Calculations on a Si dangling bond (backed by three Si) (charge 0; spin moment 1 μB; 0.6 Å into the Si from the Si/SiO2 interface at the channel's upper face; nearest its centre are Si at 0.0 Å, Si at 2.3 Å and Si at 2.4 Å) in a stack of Hf₀.₅Zr₀.₅O₂/SiO₂ on a (001)-oriented silicon substrate with PBEsol on HSE06 geometries (remark: atoms' shifts narrowly missed their lab check; one small model of the interface) yield a defect-induced Si 2p core-level binding-energy shift without final-state effects, for an individual atom 3.7 Å from the defect centre of 0.01 eV, a defect-induced Si 2p core-level binding-energy shift without final-state effects, for an individual atom 3.8 Å from the defect centre of 0.01 eV, a defect-induced Si 2p core-level binding-energy shift without final-state effects, for an individual atom 3.9 Å from the defect centre of 0.02 eV, a defect-induced O 1s core-level binding-energy shift without final-state effects, for an individual atom 4.0 Å from the defect centre of 0.01 eV, a mean defect-induced chemical shift of the silicon 2p binding energy (initial state, 4 atoms at 4.1 Å from the defect centre) of 0.01 eV and a defect-induced O 1s core-level binding-energy shift without final-state effects, for an individual atom 4.2 Å from the defect centre of 0.01 eV.
Calculations on a Si dangling bond (backed by two Si and one O) (charge +1; 1.1 Å into the Si from the interface; nearest its centre are Si at 0.0 Å, O at 1.6 Å and Si at 2.3 Å) in a stack of Si(001) with an overlayer of HfSiO₄ with PBEsol on HSE06 geometries (remark: atoms' shifts narrowly missed their lab check; one small model of the interface) yield a defect-induced Si 2p core-level binding-energy shift without final-state effects, for an individual atom 0.0 Å from the defect centre of 1.26 eV, a defect-induced O 1s core-level binding-energy shift without final-state effects, for an individual atom 1.6 Å from the defect centre of 0.53 eV, a mean defect-induced chemical shift of the silicon 2p binding energy (initial state, 2 atoms at 2.3 Å from the defect centre) of 0.63 eV, a defect-induced Si 2p core-level binding-energy shift without final-state effects, for an individual atom 3.1 Å from the defect centre of 0.30 eV, a defect-induced Si 2p core-level binding-energy shift without final-state effects, for an individual atom 3.2 Å from the defect centre of 0.51 eV and a defect-induced Si 2p core-level binding-energy shift without final-state effects, for an individual atom 3.3 Å from the defect centre of 0.46 eV.
With PBEsol on HSE06 geometries, we obtain for a Si dangling bond (backed by two Ge and one Si) with added Cl (charge 0; 0.1 Å into the Si0.75Ge0.25 from the Si0.75Ge0.25/SiO2 interface at the channel's lower face; nearest its centre are Cl at 1.0 Å, Si at 1.0 Å and Ge at 2.7 Å) in a stack of HfO₂/SiO₂ bilayer on (001)-oriented Si₀.₇₅Ge₀.₂₅ epitaxially strained to the Si lattice (remark: atoms' shifts narrowly missed their lab check; one small model of the interface; the alloy is an ordered stand-in) a defect-induced Si 2p core-level binding-energy shift without final-state effects, for an individual atom 4.5 Å from the defect centre of -0.02 eV, a defect-induced Si 2p core-level binding-energy shift without final-state effects, for an individual atom 4.6 Å from the defect centre of 0.09 eV and a defect-induced O 1s core-level binding-energy shift without final-state effects, for an individual atom 4.6 Å from the defect centre of 0.00 eV.
With PBEsol on HSE06 geometries, we obtain for a Si dangling bond (backed by three Si, a centre of the Pb family) (charge 0; spin moment 1 μB; 0.8 Å into the Si0.75Ge0.25 from the interface; nearest its centre are Si at 0.0 Å, Si at 2.3 Å and Si at 2.3 Å) in a stack of SiO2 on Si0.75Ge0.25(110) strained to Si (remark: atoms' shifts narrowly missed their lab check; one small model of the interface) a defect-induced Si 2p core-level binding-energy shift without final-state effects, for an individual atom 0.0 Å from the defect centre of 0.23 eV, a mean defect-induced chemical shift of the silicon 2p binding energy (initial state, 3 atoms at 2.3 Å from the defect centre) of 0.03 eV, a mean defect-induced chemical shift of the oxygen 1s binding energy (initial state, 2 atoms at 3.3 Å from the defect centre) of -0.01 eV, a defect-induced O 1s core-level binding-energy shift without final-state effects, for an individual atom 3.4 Å from the defect centre of 0.00 eV, a defect-induced O 1s core-level binding-energy shift without final-state effects, for an individual atom 3.5 Å from the defect centre of 0.01 eV and a defect-induced O 1s core-level binding-energy shift without final-state effects, for an individual atom 3.6 Å from the defect centre of 0.01 eV.
With PBEsol on HSE06 geometries, we obtain for interstitial H (charge +1; 3.3 Å into the amorphous SiO2 from the interface; nearest its centre are H at 0.0 Å, O at 1.0 Å and Si at 2.3 Å) in a stack of amorphous Al₂O₃/amorphous SiO₂ heterostructure (remark: atoms' shifts narrowly missed their lab check; one small model of the interface) a defect-induced Si 2p core-level binding-energy shift without final-state effects, for an individual atom 3.4 Å from the defect centre of 0.86 eV, a defect-induced O 1s core-level binding-energy shift without final-state effects, for an individual atom 3.6 Å from the defect centre of 0.75 eV, a defect-induced O 1s core-level binding-energy shift without final-state effects, for an individual atom 3.7 Å from the defect centre of 0.61 eV and a defect-induced Si 2p core-level binding-energy shift without final-state effects, for an individual atom 3.9 Å from the defect centre of 0.62 eV.
With PBEsol on HSE06 geometries, we obtain for an N vacancy (charge +3; 5.3 Å into the amorphous Si3N4 from the interface at the N face (000-1) of GaN; nearest its centre are Si at 1.9 Å, N at 2.3 Å and N at 2.3 Å) in a stack of GaN/Si₃N₄ heterostructure formed on the polar surfaces of GaN (remark: atoms' shifts narrowly missed their lab check; one small model of the interface; includes a wider rearrangement of the stack) a defect-induced Si 2p core-level binding-energy shift without final-state effects, for an individual atom 1.9 Å from the defect centre of 1.47 eV, a defect-induced ΔEB(N 1s) (initial state, one atom 2.3 Å from the defect center, lower of 2 distinct values there) of 0.25 eV, a defect-induced initial-state N 1s binding-energy shift for one atom 2.3 Å from the defect center (higher-valued of 2 site types at that distance) of 1.20 eV, a defect-induced N 1s core-level binding-energy shift without final-state effects, for an individual atom 2.6 Å from the defect centre of 1.12 eV, a defect-induced Si 2p core-level binding-energy shift without final-state effects, for an individual atom 2.7 Å from the defect centre of 0.41 eV and a defect-induced ΔEB(N 1s) (initial state, one atom 2.8 Å from the defect center, lower of 2 distinct values there) of 0.64 eV.
Calculations on interstitial H (charge -1; 1.0 Å into the amorphous SiO2 from the interface; nearest its centre are H at 0.0 Å, Si at 1.5 Å and O at 2.5 Å) in a stack of SiO2 on Si0.5Ge0.5(001) strained to Si with PBEsol on HSE06 geometries (remark: atoms' shifts narrowly missed their lab check; one small model of the interface; the alloy is an ordered stand-in; includes a wider rearrangement of the stack; atoms move off their sites) yield a defect-induced Si 2p core-level binding-energy shift without final-state effects, for an individual atom 1.5 Å from the defect centre of -0.62 eV, a defect-induced ΔEB(O 1s) (initial state, one atom 2.5 Å from the defect center, lower of 2 distinct values there) of -0.36 eV, a defect-induced initial-state O 1s binding-energy shift for one atom 2.5 Å from the defect center (higher-valued of 2 site types at that distance) of -0.29 eV, a defect-induced O 1s core-level binding-energy shift without final-state effects, for an individual atom 2.6 Å from the defect centre of -0.23 eV, a defect-induced O 1s core-level binding-energy shift without final-state effects, for an individual atom 2.9 Å from the defect centre of -0.13 eV and a defect-induced Si 2p core-level binding-energy shift without final-state effects, for an individual atom 3.0 Å from the defect centre of -0.45 eV.
Calculations on an O vacancy (charge -1; spin moment 1 μB; 0.6 Å into the amorphous SiO2 from the interface; nearest its centre are Si at 1.4 Å, Hf at 1.9 Å and O at 2.1 Å) in a stack of m-HfO₂(001) on a-SiO₂ with PBEsol on HSE06 geometries (remark: atoms' shifts narrowly missed their lab check; one small model of the interface) yield a defect-induced Si 2p core-level binding-energy shift without final-state effects, for an individual atom 1.4 Å from the defect centre of -0.91 eV, a defect-induced Hf 4f core-level binding-energy shift without final-state effects, for an individual atom 1.9 Å from the defect centre of -0.93 eV, a defect-induced O 1s core-level binding-energy shift without final-state effects, for an individual atom 2.1 Å from the defect centre of -0.38 eV, a defect-induced O 1s core-level binding-energy shift without final-state effects, for an individual atom 2.6 Å from the defect centre of 0.14 eV, a defect-induced initial-state O 1s binding-energy shift averaged over 2 atoms 2.7 Å from the defect center (lower-valued of 2 site types at that distance) of -0.38 eV and a defect-induced initial-state O 1s binding-energy shift for one atom 2.7 Å from the defect center (higher-valued of 2 site types at that distance) of -0.19 eV.